Relaxed structures from a DFT study of a Ge dangling bond (backed by two Ge and one O) near the interface of Al2O3 on Ge(001)

They can include metastable forms and reference structures, such as a clean host or a free molecule. Learned potentials proposed many of the starting structures, and made any amorphous part.

A reaction's end (Al52FGe96H5O90), relaxed in r2SCAN:
244
Lattice="11.3521 0 0 0 11.3521 0 0.9681 0.4424 29.8057" pbc="T T T"
O 8.511 8.752 0.099
Ge 2.116 1.932 0.525
Ge 4.425 4.205 0.462
Ge 5.14 10.445 0.577
Ge 7.514 1.375 0.721
Ge 10.634 4.821 0.76
Ge 1.072 6.522 0.812
Ge 7.475 7.437 0.852
Ge 9.879 9.696 0.884
Ge 3.393 0.249 1.878
Ge 5.991 2.9 1.912
Ge 3.117 5.742 1.927
Ge 0.383 3.013 1.961
Ge 8.874 5.82 2.092
Ge 0.25 8.453 2.078
Ge 8.834 0.06 2.238
Ge 5.949 8.763 2.176
Ge 1.786 10.084 3.23
Ge 10.352 1.543 3.421
Ge 7.367 4.374 3.368
Ge 4.506 7.205 3.386
Ge 4.658 1.552 3.495
Ge 1.821 4.319 3.481
Ge 10.209 7.203 3.629
Ge 7.447 10.001 3.649
Ge 0.414 0.108 4.803
Ge 8.84 2.957 4.793
Ge 5.97 5.802 4.811
Ge 3.113 8.653 4.785
Ge 6.018 0.122 4.939
Ge 3.206 2.926 4.909
Ge 0.352 5.736 4.882
Ge 8.85 8.615 5.042
Ge 1.775 1.509 6.301
Ge 7.455 1.556 6.296
Ge 10.25 4.348 6.265
Ge 4.599 4.389 6.285
Ge 1.727 7.227 6.264
Ge 7.374 7.174 6.325
Ge 4.549 10.036 6.258
Ge 10.318 10.087 6.298
Ge 8.876 0.139 7.707
Ge 0.311 2.936 7.681
Ge 6.016 2.971 7.701
Ge 3.162 5.81 7.677
Ge 8.839 5.764 7.695
Ge 0.325 8.629 7.711
Ge 5.964 8.635 7.693
Ge 3.177 11.442 7.711
Ge 4.595 1.53 9.119
Ge 10.268 1.551 9.138
Ge 1.73 4.379 9.096
Ge 7.441 4.363 9.121
Ge 4.56 7.224 9.108
Ge 10.235 7.205 9.126
Ge 1.742 10.044 9.108
Ge 7.412 10.058 9.099
Ge 3.117 2.921 10.516
Ge 6.013 5.812 10.474
Ge 11.674 5.796 10.546
Ge 3.13 8.627 10.513
Ge 8.806 8.632 10.537
Ge 0.348 11.478 10.51
Ge 8.833 2.949 10.551
Ge 6.036 11.497 10.552
Ge 4.581 4.383 11.823
Ge 4.536 10.067 11.882
Ge 10.246 10.103 11.887
Ge 1.709 1.511 12.01
Ge 7.458 1.55 12.025
Ge 10.274 4.336 11.959
Ge 7.368 7.204 11.963
Ge 1.717 7.26 11.976
Ge 5.947 3.03 13.311
Ge 3.193 5.768 13.254
Ge 8.846 5.772 13.328
Ge 5.889 8.66 13.311
Ge 11.636 8.755 13.352
Ge 3.159 11.421 13.396
Ge 8.971 11.504 13.421
Ge 11.571 2.853 13.46
Ge 1.816 4.307 14.635
Ge 7.372 10.086 14.606
Ge 4.66 1.484 14.732
Ge 10.204 7.301 14.691
Ge 7.456 4.327 14.772
Ge 4.478 7.207 14.754
Ge 1.644 10.152 14.912
Ge 10.13 1.629 15.148
Ge 11.776 5.873 15.829
Ge 6.463 0.49 15.982
Ge 6.263 6.061 15.983
Ge 8.567 8.574 16.034
Ge 3.11 2.786 16.099
Ge 2.774 8.361 16.148
Ge 7.924 2.482 16.365
Ge 0.564 0.439 16.558
O 7.467 7.24 16.675
O 1.498 7.057 16.827
H 11.05 5.178 16.994
O 1.765 1.908 17.081
O 6.356 3.141 17.365
O 9.096 9.503 17.388
H 5.97 11.522 17.381
O 3.572 9.144 17.456
O 3.568 3.556 17.639
O 5.767 5.854 17.709
O 8.686 2.333 18.047
O 11.695 11.001 18.075
O 6.465 9.16 18.187
Al 5.229 4.231 18.384
Al 6.584 7.353 18.535
Al 1.825 3.147 18.559
Al 0.979 6.764 18.587
Al 4.771 9.19 18.678
O 1.663 5.089 18.809
Al 7.023 2.417 18.967
O 11.393 3.06 18.965
Al 8.324 9.378 18.988
O 5.745 1.291 19.223
O 1.252 8.334 19.187
O 10.735 6.217 19.327
O 8.118 7.581 19.391
Al 11.675 9.785 19.375
Al 9.847 2.227 19.518
O 5.036 7.685 19.556
O 6.588 3.96 19.721
O 4.345 4.789 19.811
O 10.041 9.172 19.84
O 4.432 10.404 19.917
Al 11.185 4.582 20.019
O 7.672 10.664 20.046
O 2.473 3.008 20.212
Al 5.989 11.308 20.226
O 8.082 1.891 20.332
Al 2.691 4.921 20.33
Al 9.766 7.44 20.325
O 10.236 0.699 20.53
O 9.744 3.747 20.66
O 1.334 10.709 20.681
Al 5.598 4.437 21.123
O 2.932 6.573 21.078
Al 3.07 10.488 21.075
Al 4.5 7.501 21.243
Al 8.531 0.321 21.333
O 1.038 4.961 21.282
Al 11.589 0.449 21.632
Al 8.377 3.134 21.582
O 5.631 6.137 21.683
O 11.147 7.38 21.725
O 8.752 6.983 21.812
Al 2.691 2.396 21.864
Al 1.375 6.609 21.927
O 3.411 0.658 22.023
O 4.524 3.325 22.046
O 3.479 8.992 21.979
O 6.208 11.517 22.006
O 6.209 8.525 22.093
O 0.922 1.911 22.298
O 7.237 4.224 22.326
Al 7.047 6.995 22.27
O 8.79 1.686 22.554
O 8.458 10.352 22.666
Al 4.86 0.609 23.09
Al 10.009 7.113 23.056
Al 6.712 9.889 23.088
O 11.218 10.877 23.119
O 2.54 3.25 23.491
O 1.705 6.705 23.59
Al 3.797 9.059 23.733
Al 4.266 3.478 23.798
O 7.368 6.458 23.943
O 5.052 10.372 23.882
Al 0.846 2.713 24.024
Al 9.71 10.259 23.961
Al 7.09 4.601 24.086
O 10.36 5.811 24.249
O 9.951 8.464 24.18
O 4.825 1.867 24.307
Al 8.835 1.86 24.262
O 10.254 2.93 24.417
O 4.418 7.621 24.388
O 5.282 4.798 24.491
Al 0.988 10.896 24.517
O 7.358 2.795 24.574
O 2.509 9.972 24.609
Al 12.111 5.938 24.733
O 7.099 9.13 24.817
O 1.226 1.223 24.995
O 9.011 11.6 24.98
O 0.849 4.25 25.182
Al 9.902 4.424 25.407
Al 4.886 6.349 25.418
Al 7.619 7.483 25.365
O 11.177 10.069 25.576
O 8.121 4.746 25.683
Al 10.685 8.261 25.947
O 6.558 0.423 26.069
Al 5.106 1.496 26.087
O 3.604 0.578 26.248
O 12.019 7 26.153
Al 6.396 10.023 26.218
Al 7.251 3.276 26.33
Al 3.185 10.15 26.324
O 9.008 7.651 26.421
O 6.305 6.927 26.465
O 2.738 3.061 26.622
Al 2.046 1.427 26.657
O 3.775 5.846 26.694
Al 8.355 11.713 26.708
O 5.567 3.074 26.777
O 2.868 8.474 26.917
O 8.438 2.177 26.96
Al 0.905 3.84 26.959
O 10.431 4.07 27.061
O 4.869 9.856 27.091
O 1.662 10.956 27.222
Al 2.169 6.801 27.258
O 7.87 9.996 27.294
O 11.893 2.155 27.428
Al 11.218 10.585 27.429
O 9.942 0.408 27.552
Al 3.531 4.276 27.554
O 10.664 8.924 27.656
Al 10.105 2.284 27.763
O 1.817 5.059 27.86
Al 8.93 8.699 27.947
H 4.988 11.136 27.873
F 5.117 0.706 28.26
Al 6.361 6.83 28.273
Al 3.803 8.629 28.483
O 6.272 5.186 28.864
O 7.936 7.516 28.919
O 2.48 1.402 29.027
O 2.434 7.393 28.957
O 5.153 7.739 29.04
Al 2.077 11.076 28.997
H 11.03 4.981 29.191
H 5.843 9.972 29.224
O 3.998 3.733 29.344
O 11.72 10.796 29.296
O 9.623 2.559 29.453
O 3.257 9.97 29.461
O 7.429 0.587 29.766

A reaction's end (Al52FGe96H5O90), relaxed in r2SCAN:
244
Lattice="11.3521 0 0 0 11.3521 0 0.9681 0.4424 29.8057" pbc="T T T"
O 6.471 0.157 0.085
O 8.507 8.766 0.069
Ge 4.381 4.234 0.493
Ge 4.9 10.799 0.54
Ge 1.995 2.007 0.561
Ge 7.527 1.445 0.744
Ge 10.549 4.929 0.75
Ge 1.06 6.561 0.819
Ge 7.404 7.505 0.818
Ge 9.868 9.719 0.869
Ge 5.968 2.954 1.929
Ge 0.253 3.094 1.947
Ge 3.242 0.45 2.045
Ge 3.062 5.753 1.968
Ge 5.733 8.841 1.98
Ge 8.799 5.916 2.107
Ge 0.221 8.489 2.088
Ge 8.817 0.09 2.23
Ge 1.716 10.136 3.275
Ge 10.299 1.584 3.436
Ge 7.328 4.436 3.382
Ge 4.448 7.262 3.361
Ge 1.739 4.341 3.489
Ge 7.302 10.037 3.523
Ge 4.642 1.671 3.576
Ge 10.164 7.259 3.638
Ge 0.354 0.162 4.832
Ge 8.79 3.002 4.802
Ge 5.922 5.869 4.805
Ge 3.07 8.697 4.791
Ge 5.978 0.156 4.935
Ge 0.295 5.779 4.892
Ge 3.143 3.004 4.955
Ge 8.741 8.684 4.973
Ge 1.733 1.548 6.324
Ge 7.407 1.595 6.297
Ge 10.205 4.385 6.275
Ge 4.547 4.47 6.3
Ge 7.333 7.227 6.315
Ge 1.677 7.271 6.266
Ge 4.509 10.075 6.261
Ge 10.222 10.133 6.274
Ge 3.139 0.124 7.719
Ge 8.824 0.184 7.716
Ge 0.269 2.977 7.694
Ge 5.963 3.016 7.692
Ge 8.794 5.809 7.69
Ge 3.112 5.87 7.696
Ge 0.252 8.674 7.687
Ge 5.925 8.676 7.695
Ge 4.557 1.567 9.121
Ge 10.23 1.584 9.143
Ge 1.694 4.417 9.104
Ge 7.399 4.398 9.113
Ge 10.195 7.24 9.125
Ge 4.524 7.269 9.117
Ge 1.689 10.074 9.095
Ge 7.373 10.093 9.105
Ge 11.664 0.156 10.51
Ge 3.082 2.953 10.52
Ge 8.795 2.982 10.548
Ge 5.977 5.843 10.472
Ge 11.638 5.83 10.549
Ge 3.084 8.663 10.51
Ge 8.771 8.663 10.539
Ge 6 0.178 10.554
Ge 4.554 4.407 11.824
Ge 4.5 10.095 11.879
Ge 10.22 10.126 11.89
Ge 1.678 1.534 12.011
Ge 7.431 1.574 12.023
Ge 10.243 4.361 11.957
Ge 7.338 7.228 11.961
Ge 1.69 7.284 11.978
Ge 5.927 3.053 13.308
Ge 3.166 5.788 13.256
Ge 8.817 5.792 13.326
Ge 5.857 8.68 13.306
Ge 11.615 8.777 13.354
Ge 3.133 11.445 13.397
Ge 8.942 11.522 13.421
Ge 11.545 2.875 13.461
Ge 1.798 4.318 14.638
Ge 7.347 10.094 14.605
Ge 4.651 1.499 14.723
Ge 10.189 7.312 14.683
Ge 7.448 4.328 14.772
Ge 4.468 7.214 14.755
Ge 1.638 10.159 14.916
Ge 10.124 1.629 15.152
Ge 11.759 5.883 15.828
Ge 6.447 0.498 15.981
Ge 6.256 6.059 15.98
Ge 8.554 8.578 16.022
Ge 3.109 2.794 16.093
Ge 2.771 8.363 16.152
Ge 7.934 2.475 16.364
Ge 0.569 0.438 16.562
O 7.467 7.234 16.665
O 1.492 7.058 16.822
H 11.033 5.192 16.995
O 1.773 1.904 17.078
O 6.377 3.13 17.366
O 9.104 9.502 17.371
H 5.938 11.537 17.377
O 3.579 9.131 17.462
O 3.586 3.544 17.637
O 5.776 5.842 17.709
O 8.708 2.321 18.046
O 11.714 10.991 18.076
O 6.477 9.145 18.182
Al 5.252 4.216 18.387
Al 6.601 7.34 18.535
Al 1.847 3.135 18.564
Al 0.999 6.748 18.586
Al 4.785 9.169 18.679
O 1.692 5.077 18.802
Al 7.052 2.402 18.968
O 11.416 3.047 18.967
Al 8.352 9.361 18.977
O 5.776 1.272 19.217
O 1.278 8.316 19.188
O 10.756 6.196 19.32
O 8.143 7.566 19.378
Al 11.704 9.77 19.375
Al 9.873 2.207 19.52
O 5.059 7.665 19.561
O 6.614 3.944 19.718
O 4.369 4.756 19.82
O 10.067 9.153 19.823
O 4.46 10.384 19.919
Al 11.204 4.566 20.023
O 7.705 10.646 20.031
O 2.497 2.992 20.216
Al 6.022 11.284 20.214
O 8.113 1.871 20.332
Al 2.713 4.908 20.328
Al 9.79 7.423 20.316
O 10.272 0.679 20.532
O 9.771 3.725 20.667
O 1.367 10.686 20.683
Al 5.628 4.403 21.128
O 2.963 6.558 21.074
Al 3.102 10.459 21.084
O 1.063 4.951 21.276
Al 4.535 7.48 21.255
Al 8.557 11.647 21.328
Al 11.626 0.427 21.637
Al 8.411 3.103 21.591
O 5.657 6.103 21.686
O 11.175 7.367 21.708
O 8.783 6.954 21.802
Al 2.735 2.37 21.864
Al 1.404 6.602 21.916
O 3.455 0.632 22.019
O 3.518 8.97 21.995
O 6.266 11.5 21.989
O 4.574 3.273 22.055
O 6.246 8.487 22.084
O 0.97 1.881 22.308
O 7.263 4.189 22.325
Al 7.079 6.953 22.267
O 8.833 1.652 22.552
O 8.508 10.312 22.645
Al 10.046 7.079 23.042
Al 4.913 0.577 23.072
Al 6.766 9.843 23.082
O 11.279 10.858 23.134
O 2.584 3.226 23.492
O 1.725 6.69 23.58
Al 4.308 3.429 23.809
Al 3.858 9.036 23.752
O 7.407 6.408 23.935
Al 9.763 10.22 23.937
O 5.12 10.344 23.863
Al 0.9 2.673 24.035
Al 7.119 4.559 24.088
O 10.394 5.761 24.217
O 10.013 8.434 24.164
O 4.846 1.807 24.32
Al 8.884 1.818 24.262
O 10.307 2.881 24.414
O 4.442 7.562 24.369
O 5.312 4.747 24.517
Al 1.052 10.878 24.54
O 7.393 2.74 24.553
O 2.591 9.984 24.626
Al 12.142 5.897 24.713
O 7.153 9.078 24.795
O 1.315 1.202 25.028
O 9.062 11.548 24.959
O 0.888 4.215 25.178
Al 9.941 4.382 25.387
Al 4.903 6.31 25.429
Al 7.657 7.432 25.356
O 11.245 10.032 25.586
O 8.163 4.689 25.666
Al 10.736 8.231 25.926
Al 5.185 1.437 26.078
O 12.027 6.949 26.132
O 6.604 11.705 26.129
Al 6.422 9.953 26.212
Al 7.318 3.208 26.313
Al 3.256 10.122 26.349
O 3.712 0.554 26.413
O 9.065 7.588 26.393
O 6.352 6.845 26.455
Al 2.116 1.408 26.717
O 2.769 3.064 26.671
O 3.772 5.855 26.72
Al 8.427 11.642 26.683
O 5.675 2.959 26.813
O 8.526 2.109 26.895
O 4.889 9.55 26.908
Al 0.913 3.813 26.955
O 10.454 4.032 27.044
O 2.746 8.489 26.964
O 7.967 9.925 27.226
O 1.717 10.954 27.244
Al 2.137 6.81 27.27
Al 11.289 10.535 27.443
O 11.935 2.134 27.457
Al 3.46 4.325 27.618
O 9.999 11.704 27.571
O 10.726 8.866 27.652
Al 10.146 2.239 27.756
O 1.773 5.064 27.869
Al 8.997 8.628 27.913
Al 6.396 6.776 28.257
Al 3.873 8.592 28.418
H 6.738 9.934 28.847
F 5.182 11.73 28.804
O 6.251 5.156 28.892
O 7.984 7.462 28.887
O 2.523 7.32 28.976
O 5.221 7.721 29.044
Al 2.173 11.023 29.015
O 2.519 1.367 29.088
H 6.233 9.42 29.073
H 10.966 5.064 29.176
O 11.796 10.738 29.304
O 9.61 2.576 29.42
O 3.938 3.772 29.383
O 3.35 9.899 29.474

A reaction's end (Al52FGe96H5O90), relaxed in r2SCAN:
244
Lattice="11.3521 0 0 0 11.3521 0 0.9681 0.4424 29.8057" pbc="T T T"
O 8.52 8.75 0.096
Ge 4.408 4.221 0.475
Ge 5.079 10.507 0.477
Ge 2.068 1.984 0.586
Ge 7.508 1.387 0.714
Ge 10.609 4.872 0.743
Ge 1.089 6.537 0.808
Ge 7.461 7.447 0.843
Ge 9.876 9.708 0.886
Ge 3.386 0.292 1.904
Ge 5.981 2.909 1.908
Ge 3.103 5.743 1.95
Ge 0.291 3.037 1.958
Ge 8.856 5.847 2.098
Ge 0.251 8.466 2.071
Ge 5.874 8.782 2.075
Ge 8.804 0.06 2.235
Ge 1.778 10.103 3.23
Ge 10.313 1.538 3.431
Ge 7.356 4.385 3.364
Ge 4.494 7.225 3.371
Ge 4.663 1.572 3.514
Ge 1.793 4.307 3.472
Ge 10.205 7.218 3.624
Ge 7.385 9.988 3.597
Ge 0.4 0.117 4.803
Ge 8.818 2.967 4.799
Ge 5.958 5.82 4.8
Ge 3.103 8.665 4.781
Ge 6.01 0.119 4.936
Ge 3.188 2.931 4.912
Ge 0.338 5.739 4.877
Ge 8.814 8.628 5.009
Ge 1.761 1.514 6.304
Ge 7.439 1.558 6.296
Ge 4.581 4.407 6.276
Ge 10.236 4.355 6.265
Ge 1.715 7.234 6.256
Ge 7.364 7.183 6.318
Ge 4.536 10.042 6.259
Ge 10.286 10.095 6.28
Ge 8.863 0.147 7.707
Ge 0.298 2.944 7.681
Ge 5.996 2.979 7.692
Ge 3.149 5.822 7.676
Ge 8.826 5.772 7.692
Ge 0.301 8.635 7.694
Ge 5.954 8.642 7.691
Ge 3.164 11.447 7.712
Ge 4.582 1.537 9.117
Ge 10.258 1.556 9.137
Ge 1.72 4.387 9.094
Ge 7.427 4.367 9.114
Ge 4.55 7.231 9.107
Ge 10.224 7.211 9.123
Ge 1.724 10.046 9.1
Ge 7.402 10.063 9.098
Ge 3.107 2.928 10.516
Ge 8.822 2.954 10.547
Ge 6.004 5.816 10.471
Ge 11.664 5.802 10.545
Ge 3.117 8.632 10.508
Ge 8.797 8.637 10.536
Ge 11.69 11.481 10.508
Ge 6.026 11.503 10.55
Ge 4.573 4.386 11.823
Ge 4.525 10.071 11.878
Ge 10.239 10.106 11.888
Ge 1.7 1.514 12.009
Ge 7.45 1.554 12.024
Ge 10.265 4.34 11.957
Ge 7.36 7.207 11.961
Ge 1.71 7.263 11.976
Ge 5.942 3.034 13.311
Ge 3.186 5.771 13.255
Ge 8.839 5.775 13.328
Ge 5.88 8.663 13.308
Ge 11.631 8.758 13.353
Ge 3.152 11.425 13.396
Ge 8.963 11.506 13.421
Ge 11.565 2.857 13.46
Ge 1.812 4.309 14.637
Ge 7.364 10.087 14.606
Ge 4.658 1.486 14.731
Ge 10.2 7.302 14.69
Ge 7.453 4.326 14.774
Ge 4.476 7.207 14.755
Ge 1.643 10.153 14.915
Ge 10.129 1.627 15.15
Ge 11.772 5.874 15.831
Ge 6.459 0.49 15.983
Ge 6.261 6.059 15.986
Ge 8.563 8.574 16.032
Ge 3.112 2.788 16.101
Ge 2.775 8.36 16.152
Ge 7.926 2.48 16.368
Ge 0.567 0.44 16.562
O 7.468 7.237 16.674
O 1.496 7.057 16.827
H 11.047 5.18 16.996
O 1.77 1.907 17.084
O 6.365 3.141 17.368
O 9.099 9.503 17.383
H 5.961 11.525 17.381
O 3.577 9.137 17.46
O 3.576 3.553 17.642
O 5.769 5.852 17.714
O 8.695 2.33 18.049
O 11.704 10.999 18.079
O 6.469 9.155 18.188
Al 5.238 4.228 18.391
Al 6.589 7.35 18.542
Al 1.834 3.145 18.565
Al 0.987 6.761 18.589
Al 4.776 9.184 18.683
O 1.675 5.087 18.81
Al 7.035 2.414 18.97
O 11.403 3.057 18.97
Al 8.335 9.373 18.987
O 5.76 1.282 19.216
O 1.264 8.33 19.189
O 10.744 6.211 19.327
O 8.128 7.578 19.388
Al 11.687 9.781 19.379
Al 9.857 2.221 19.523
O 5.045 7.682 19.567
O 6.597 3.955 19.724
O 4.354 4.779 19.822
O 10.052 9.167 19.836
O 4.443 10.401 19.921
Al 11.193 4.579 20.024
O 7.686 10.657 20.045
O 2.483 3.006 20.218
Al 6.004 11.303 20.223
O 8.093 1.887 20.335
Al 2.699 4.921 20.333
Al 9.776 7.437 20.325
O 10.247 0.694 20.536
O 9.755 3.74 20.666
O 1.345 10.703 20.689
Al 5.612 4.428 21.132
O 2.943 6.571 21.084
Al 3.082 10.482 21.082
O 1.047 4.96 21.284
Al 4.512 7.498 21.257
Al 8.533 11.666 21.34
Al 11.598 0.443 21.639
Al 8.391 3.126 21.589
O 5.645 6.131 21.687
O 11.158 7.379 21.724
O 8.764 6.975 21.809
Al 2.71 2.39 21.867
Al 1.385 6.609 21.931
O 3.43 0.654 22.02
O 3.493 8.99 21.989
O 6.24 11.53 21.998
O 4.551 3.299 22.055
O 6.227 8.522 22.102
O 0.942 1.901 22.305
O 7.251 4.217 22.329
Al 7.06 6.989 22.273
O 8.805 1.677 22.557
O 8.476 10.344 22.673
Al 4.886 0.611 23.078
Al 10.02 7.103 23.055
Al 6.735 9.879 23.107
O 11.233 10.882 23.134
O 2.557 3.248 23.493
O 1.712 6.699 23.594
Al 3.829 9.066 23.744
Al 4.285 3.464 23.808
O 7.387 6.455 23.944
O 5.081 10.379 23.868
Al 0.866 2.703 24.024
Al 9.723 10.252 23.975
Al 7.103 4.598 24.087
O 10.374 5.786 24.229
O 9.97 8.453 24.18
O 4.816 1.841 24.326
Al 8.847 1.843 24.266
O 10.276 2.901 24.42
O 4.427 7.606 24.372
O 5.294 4.796 24.481
Al 1.01 10.893 24.528
O 7.371 2.777 24.573
O 2.547 10.001 24.618
Al 12.118 5.922 24.729
O 7.118 9.136 24.836
O 1.261 1.223 25.014
O 8.998 11.586 24.995
O 0.858 4.234 25.187
Al 9.926 4.403 25.395
Al 4.894 6.344 25.416
Al 7.627 7.482 25.368
O 11.185 10.066 25.574
O 8.151 4.731 25.669
Al 10.695 8.252 25.946
Al 5.132 1.502 26.101
O 6.547 0.411 26.171
O 11.996 6.971 26.152
Al 7.277 3.273 26.325
Al 6.391 10.003 26.265
Al 3.216 10.132 26.34
O 3.66 0.57 26.388
O 9.021 7.646 26.42
O 6.327 6.884 26.461
O 2.754 3.062 26.645
Al 2.065 1.423 26.669
O 5.588 3.105 26.733
O 3.763 5.866 26.691
Al 8.356 11.704 26.736
O 2.744 8.493 26.943
O 8.449 2.171 26.976
Al 0.913 3.828 26.967
O 4.853 9.617 26.956
O 10.444 4.037 27.053
O 1.659 10.971 27.22
Al 2.142 6.812 27.265
O 7.889 9.98 27.318
Al 11.229 10.582 27.423
O 11.937 2.152 27.502
O 9.961 0.409 27.554
Al 3.51 4.312 27.569
O 10.684 8.92 27.659
Al 10.121 2.276 27.777
O 1.8 5.065 27.86
Al 8.951 8.683 27.949
Al 6.381 6.815 28.27
Al 3.867 8.619 28.412
F 5.104 1.24 28.523
H 4.13 1.187 28.62
O 6.252 5.174 28.869
O 7.972 7.48 28.913
O 2.69 1.333 29.024
O 2.514 7.34 28.964
H 5.715 10.212 29.022
Al 2.093 11.03 28.985
O 5.205 7.751 29.05
H 11.005 5.015 29.177
O 11.736 10.823 29.31
O 3.946 3.772 29.379
O 3.285 9.935 29.424
O 9.639 2.564 29.464
O 7.446 0.592 29.746
